Q: What does HSE06 + transition-state theory with a kT/h prefactor give for a vacant O site near the interface of (001)-oriented monoclinic HfO2 on amorphous SiO2 (0.6 Å into the amorphous SiO2 from interface 1, total charge +1, reaction: H in the O vacancy → the vacancy + H on a nearby anion) (remark: one path at one site in one model; not checked against measurements)?
A: The log10(kf/s⁻¹) with zero-point energy correction at 125 °C is -13.5, the log10(kf/s⁻¹) with zero-point energy correction at 400 °C is -2.5, the common logarithm of the zero-point-corrected back-reaction rate in s⁻¹ at 125 °C is 3.3 and the common logarithm of the zero-point-corrected back-reaction rate in s⁻¹ at 400 °C is 7.5.

Task: estimate the HSE06 hybrid DFT result for Ti on Hf's site next to interstitial H in monoclinic HfO2 in P21/c (charge 0, spin 1/2, about C1 symmetry, nucleus: O with 1 H at 0.99 Å, 1 Ti at 2.15 Å and 2 Hf at 2.18 to 2.25 Å, 2.15 Å from the atom with the most spin).
Answer: ¹⁷O A_iso 3.25 MHz, oxygen-17 anisotropic hyperfine constant b, defined by A∥ = a + 2b -0.88 MHz, e²qQ/h for ¹⁷O -5.98 MHz, ηQ 0.31, net spin within the atom's Voronoi cell 0.006 electrons and local p-channel spin population (PAW-sphere projection) -0.003 electrons

Q: What does r2SCAN+rVV10 on rescaled rev-vdW-DF2 geometries give for one Al atom filling a single Si vacancy 1.9 Å beneath the Co/Si-terminated (110) facet of CoSi2 (remark: the same calculation in rev-vdW-DF2 missed its lab check on pure metals)?
A: The substitution energy of Al for Si relative to bulk Al and bulk Si is 0.16 eV and the E_seg (vs. equivalent site 3.8 Å deep, negative when this site is preferred) is 0.00 eV.

Task: estimate the harmonic transition-state theory on rev-vdW-DF2 result for the surface reaction SiClN(C(CH3)(NCH3))(CH3)(ads) → Me-amd(ads) + SiCl(ads) on RhSi(011) (MnP structure, Si termination, b < a < c) (Me-amd: N,N'-dimethylacetamidinate) (remark: this method missed its lab check on barriers; a lower minimum than the products' lies just after the saddle).
Answer: lg(k_rev/s⁻¹) at 300 °C, site-normalised, unit coverages 10.6

Task: estimate the transition-state theory on optB88-vdW//r2SCAN+rVV10 (no better than guessing on published processes) result for the initial uptake of bis(ethylcyclopentadienyl)ruthenium after the inhibitor benzotriazole (100 Pa; a layer with a one-molecule gap in each cell wherever it stays) on bare Cu(111) vs. methylated a-SiO2 as a SiOCH model (2.8 nm⁻² Si-CH3, 1.4 nm⁻² OH) (precursor supplied at 10 Pa) (remark: r2SCAN+rVV10 missed its lab check on sticking probabilities; first steps on ideal surfaces, not a film's selectivity; one patch of a glass that a learned potential made; the slab may have a lower form; this approach missed its lab check on selectivity; uptake on Cu(111) may be too high; uptake on SiOCH may be too high).
Answer: log10 of the ratio of the uptake rate on Cu(111) to that on SiOCH at 250 °C -6.8 and log10 of the ratio of the uptake rate on Cu(111) to that on SiOCH at 350 °C -6.4

Q: What does r2SCAN meta-GGA give for silicon in Fd-3m ((001)[100] shear loading, all other σij = 0) (remark: on a k-mesh that may miss the band edges)?
A: The theoretical band gap at 0% shear strain is 0.80 eV, the theoretical band gap at 1.4% shear strain is 0.70 eV, the theoretical band gap at 3.5% shear strain is 0.49 eV, the theoretical band gap at 7% shear strain is 0.04 eV, the theoretical band gap at 10.5% shear strain is 0.00 eV and the theoretical band gap at 14% shear strain is 0.00 eV.

Q: What does r2SCAN meta-GGA give for the B_Si-H_i associate in quartz (silica) in P3_221 (charge 0, C1 symmetry, atom: the defect's B, with 3 O as neighbours)?
A: The largest principal self-force constant with all other atoms frozen is 51.9 eV/Å², the on-site force constant along the intermediate principal axis (all other atoms fixed) is 48.3 eV/Å² and the on-site IFC (softest axis, other atoms fixed) is 11.6 eV/Å².

Task: estimate the r2SCAN with semicore states result for an O atom (bonded to 2 In and 1 Ga at 1.88 to 2.14 Å) in amorphous InGaZnO4 with a low mass density of 5.24 g cm⁻³ (quenched, defect-free, sample ID 6) (remark: such values missed their lab check; a learned potential made the glass; the sign means little, as η is near 1).
Answer: ¹⁷O QCC (C_Q) 3.98 MHz

Q: What does CCSD(T)//ωB97X-D3(BJ) give for the electron-induced loss of a singly charged chlorine cation from gas-phase TiCl2(NH2) leaving neutral TiCl(NH2) and 2 free electrons (remark: not checked against measurements)?
A: The thermochemical onset at 0 K is 17.85 eV.

Task: estimate the rev-vdW-DF2 result for a single Ru_Al defect 4.0 Å beneath the Al-terminated Al3Ti(110) surface.
Answer: height of the ruthenium atom over the uppermost atoms of the pristine surface -3.94 Å, off-site displacement of Ru 0.03 Å, shortest Ru–Ti distance 2.67 Å, shortest Ru–Al distance 2.79 Å, AIM atomic charge q_Ru -1.88 e and maximal displacement magnitude among host atoms 0.06 Å

Q: What does r2SCAN + Boltzmann transport with a constant mean free path give for Mg2Ir5GeB2 in P4/mbm (r2SCAN structure) (remark: this method missed its lab check; a component's sign depends on the scattering that is assumed; the bands' parts of the mean Hall coefficient nearly cancel, so unequal scattering could change even its sign; so anisotropic that a polycrystal's value can lie far from the mean)?
A: The ordinary low-field Hall coefficient RH for B ∥ a at 295 K (negative for electrons) is 3.87 ×10⁻¹⁰ m³/C, the initial slope dρ_H/dB of the ordinary Hall resistivity at 295 K for B ∥ c (negative if electron-like) is -5.12 ×10⁻¹⁰ m³/C and the direction-averaged ordinary low-field Hall coefficient RH at 295 K (negative for electrons) is 0.875 ×10⁻¹⁰ m³/C.

Q: What does RPBE give for interstitial fluorine at the coincidence boundary between Al3Sc(111) and the O-terminated (0001) surface of α-quartz SiO2 (one solute atom per 0.87 nm², with SiO2 strained 1.7% and 1.7% to fit a 3:4 surface-cell match at 30° rotation) (remark: not checked against measurements; an idealized interface, with no sites tried inside the SiO2; the partner has distorted; a lower structure may exist)?
A: The most negative segregation energy from an interstitial site in bulk Al3Sc (negative if segregation is favoured) is -3.32 eV.

Task: estimate the r2SCAN+rVV10 result for Al at the coherent interface of Cu(111) with two sheets of h-BN (substituting on the most compressed Cu site, one solute atom per 0.66 nm², matched at 1:1 surface cells, rotated by 0°, BN strained by 0.7% and 0.7%) (remark: not checked against measurements; an idealized interface, with no sites tried inside the BN).
Answer: segregation energy relative to a substitutional site in bulk Cu (negative = favorable segregation) 0.08 eV

Q: What does transition-state theory on rev-vdW-DF2//r2SCAN+rVV10 give for the reaction CH3* + H* → CH4(g) (recombinative desorption) at two neighbouring top atoms (Sc-CH3 and Ga-H) on H-terminated GaN(0001) apart from the reaction site (three out of four top-layer atoms carry H, 1.05 nm² simulation cell) (remark: r2SCAN+rVV10 missed its lab check on barriers)?
A: The log₁₀ of the first-order rate constant for barrier crossing at 700 °C, in s⁻¹ is 6.9, the log₁₀ of the first-order rate constant for barrier crossing at 900 °C, in s⁻¹ is 7.9 and the log₁₀ of the first-order rate constant for barrier crossing at 1100 °C, in s⁻¹ is 8.7.

Task: estimate the r2SCAN+rVV10 result for EtI adsorbed on bare Cu2O(111) (coverage 0.81 per nm², intact).
Answer: net QTAIM charge of the adsorbate 0.17 e and vacuum level shift ΔE_vac due to adsorption -0.84 eV

Q: What does r2SCAN-D4//ωB97X-D3(BJ) give for the gas-phase dissociative ionization e⁻ + MnO → Mn + O⁺ + 2 e⁻ (remark: not checked against measurements)?
A: The thermochemical onset at 0 K is 18.51 eV.

Task: estimate the r2SCAN meta-GGA result for interstitial H in a stack of monoclinic ZrO2(010) between TiN(001) electrodes with 5.5 more O per nm² (4.5 Å from the electrode's outer plane at interface 1, in the monoclinic ZrO2, 9.2×10¹³ per cm²) (remark: one site in one model).
Answer: number of electrons donated to the metal gate by the defect, Bader partitioning 0.37, Bader charge on H 0.62 e and H–O bond length, the shortest bond of the H atom 0.990 Å

Task: estimate the r2SCAN meta-GGA result for oxygen vacancy in amorphous indium–zinc oxide (In:Zn atomic ratio 2:1) (electron chemical potential at the CBM, ½O2 as the reservoir) (remark: a learned potential made the glass; not checked against measurements).
Answer: standard deviation over samples of the formation energy at the most stable site, charge +2 0.20 eV and standard deviation over samples of the formation energy at the most stable site, charge 0 0.21 eV

Task: estimate the r2SCAN+rVV10 result for a vacuum-separated Hf0.5Zr0.5O2 (001) slab containing 8 cation planes and constructed from the non-centrosymmetric orthorhombic structure (space group Pca2_1) (polarization axis c, Hf/Zr/Hf/Zr plane sequence, bare slab, positive and negative faces refer to the as-cut polarization) (remark: not checked against measurements; the film left that phase as it relaxed, and what it became depends on the search).
Answer: ⟨d_bond⟩ in cation layer 1 from the P+ face 2.043 Å, ⟨d_bond⟩ in cation layer 2 from the P+ face 2.099 Å, ⟨d_bond⟩ in cation layer 3 from the P+ face 2.127 Å, ⟨d_bond⟩ in cation layer 4 from the P+ face 2.130 Å, ⟨d_bond⟩ in cation layer 5 from the P+ face 2.130 Å and ⟨d_bond⟩ in cation layer 6 from the P+ face 2.127 Å

Task: estimate the B3LYP-D4/C-PCM result for the aqueous oxidation of the Ge-Ge bond of Ge(SiH3)2(OH)-GeH3 (a cluster model of SiGe) by peracetic acid (microsolvated by 3 additional waters, 1 mol/L etchant, concerted oxidation) (remark: this method missed its lab check; B3LYP-D4 and ωB97M-V disagree, so the saddle may be misplaced; ωB97M-V's barriers for Ge and SiGe are far above those from measured etch rates).
Answer: rise in G at 25 °C evaluated between the same two points as the ωB97M-V barrier 100.2 kJ mol⁻¹

Q: What does scalar-relativistic r2SCAN give for the isolated neutral Ga–Zr diatomic system (in the lowest electronic state located)?
A: The HOMO level at 2.2 Å separation is -3.84 eV and the HOMO level at 2.4 Å separation is -3.81 eV.

Task: estimate the r2SCAN+rVV10 result for the point defect Ga_As in monoclinic arsenic triselenide (site 4e (3 × Se, mean bond length 2.42 Å)).
Answer: net atomic charge of Ga from Bader analysis, defect charge state 0 1.04 e and net atomic charge of Ga from Bader analysis, defect charge state -2 0.53 e

Q: What does LAK give for SrPd2Bi2 in P4/nmm (r2SCAN structure) (remark: without dispersion, so weakly bound layers or chains may lie too far apart)?
A: The product of bulk resistivity and electron mean free path for current along a, with constant mean free path is 15.0 ×10⁻¹⁶ Ω m², the resistivity–mean free path product for transport along c, constant-λ approximation is 54.7 ×10⁻¹⁶ Ω m² and the constant-mean-free-path ρλ (harmonic mean over the three principal axes) is 19.8 ×10⁻¹⁶ Ω m².

Task: estimate the PBEsol (partly with r2SCAN force constants) + T-matrix and Boltzmann transport result for the point defect Cd_Zn in sphalerite zinc telluride (neutral charge state) (remark: the same calculation in r2SCAN missed its lab check; a lower structure may have been missed; this charge state may not be the stable one).
Answer: lattice thermal conductivity at 300 K for a defect concentration of 1 × 10¹⁷ cm⁻³ 21.6 W/(m K), κph (T = 300 K, n_def = 1 × 10¹⁸ cm⁻³) 21.5 W/(m K), lattice heat conductivity for 1 × 10¹⁹ defects per cubic centimeter at 300 K 20.7 W/(m K), κ_latt(300 K) at a defect concentration of 1×10²⁰ cm⁻³ 16.4 W/(m K) and lattice thermal conductivity at 300 K for a defect concentration of 1 × 10²¹ cm⁻³ 8.47 W/(m K)